Simulation summary

Calculations on silver magnesium indium telluride (AgMg$_{2}$InTe$_{4}$) (#121) with r²SCAN+rVV10 yield a first-order pressure coefficient of the electronic gap of 72.6 meV/GPa, a theoretical ∂E$_{g}$/∂(ln V) of -2.98 eV, a theoretical slope of the minimum direct gap vs. ln(V/V$_{0}$) of -2.98 eV and a hydrostatic bulk modulus of 41.1 GPa.
With r2SCAN, we obtain for calcium silver scandium fluoride (CaAgScF$_{6}$) (#102) a first-order pressure coefficient of the electronic gap of -17.6 meV/GPa, a theoretical ∂E$_{g}$/∂(ln V) of 1.23 eV, a theoretical slope of the minimum direct gap vs. ln(V/V$_{0}$) of 1.12 eV and a hydrostatic bulk modulus of 69.8 GPa.
With r²SCAN+rVV10, we obtain for C$_{5}$H$_{7}$N$_{9}$ (#7) a first-order pressure coefficient of the electronic gap of -174 meV/GPa, a theoretical ∂E$_{g}$/∂(ln V) of 2.55 eV, a theoretical slope of the minimum direct gap vs. ln(V/V$_{0}$) of 2.28 eV and a hydrostatic bulk modulus of 14.6 GPa.
Calculations on ruthenium ditelluride (RuTe$_{2}$) (#205) with r2SCAN yield a first-order pressure coefficient of the electronic gap of -17.8 meV/GPa, a theoretical ∂E$_{g}$/∂(ln V) of 2.14 eV, a theoretical slope of the minimum direct gap vs. ln(V/V$_{0}$) of 0.98 eV and a hydrostatic bulk modulus of 120 GPa.